Task: estimate the r2SCAN result for 4H-tin disulfide (uniaxial [11-20] strain of -1%).
Answer: strong-absorption onset (α = 10 μm⁻¹) 3.148 eV, optical reflectivity at a wavelength of 589 nm 23.84 %, index of refraction at 589 nm 2.908, absorption index k at 589 nm 0.011, index of refraction at 193 nm 2.625 and absorption index k at 193 nm 2.239
When unstrained SnS2 (P-3m1) is measured, the refractive index is 2.16 (along c).